HfZrO4 (Pc), C on O's site, on the O site with 2 Hf + 2 Zr neighbours at a mean 2.19 Å, net spin 1 μB at charge -1 and 0 μB at charge -2
functional: HSE06
remark: one charge is never the lowest (negative U); such energies were too low in their lab check
vertical emission energy if radiative (electron capture at charge -1): 1.65 eV
vertical photoionization energy (electron release from charge -2): 3.71 eV